Simulation summary

CdAlInSeTe3 (P1) by r2SCAN -> mean distance from In to its 4 nearest neighbours 2.767 Å
triclinic ordered In1.5Ga0.5S2Te (P1, triclinic) by r2SCAN -> mean distance from In to its 4 nearest neighbours 2.620 Å
monoclinic ordered In0.25Ga0.75P0.5Sb0.5 (C2, monoclinic) by HSE06 -> mean distance from In to its 4 nearest neighbours 2.669 Å, mean distance from Ga to its 4 nearest neighbours 2.523 Å
monoclinic InGaSSe2 (Cc, monoclinic) by r2SCAN -> mean distance from In to its 4 nearest neighbours 2.588 Å, mean distance from Ga to its 4 nearest neighbours 2.396 Å
monoclinic MgCu2In2S5 (Cm, monoclinic) by HSE06 -> mean distance from In to its 4 nearest neighbours 2.479 Å
GaAlIn2PAs3 (Pmm2) by HSE06 -> mean distance from In to its 4 nearest neighbours 2.598 Å
monoclinic ordered In1.5Ga0.5SSe2 (Cm, monoclinic) by r2SCAN -> mean distance from In to its 4 nearest neighbours 2.585 Å, mean distance from Ga to its 4 nearest neighbours 2.399 Å
monoclinic ordered LiInSe0.5S1.5 (C2, monoclinic) by r2SCAN -> mean distance from In to its 4 nearest neighbours 2.506 Å